Mo(111) slab with a BH adsorbate layer, 1.2 nm² cell by rev-vdW-DF2 (remark: lies above a mixture of thinner and denser layers in rev-vdW-DF2) → Φ at 2.5 adsorbates per nm² 4.44 eV, Bader net charge per adsorbed species (mean) at 2.5/nm² -0.70 e